Calculated properties

PBEsol predicts that cubic Pt$_2$CuAs in Fm$\bar{3}$m, no. 225 (remark: without LO-TO splitting) has a highest zone-center phonon of 178 cm-1.

WC predicts that cubic Ag$_3$Cd in Pm$\bar{3}$m, no. 221 (remark: without LO-TO splitting) has a highest zone-center phonon of 171 cm-1.

PBEsol predicts that Zr3NbV4Ge4 in I4mm (remark: without LO-TO splitting) has a highest zone-center phonon of 317 cm-1.

PET-OMAD-S (machine-learned potential) predicts that monoclinic gallium tantalate in C2/m, no. 12 (remark: without LO-TO splitting) has a highest zone-center phonon of 922 cm-1.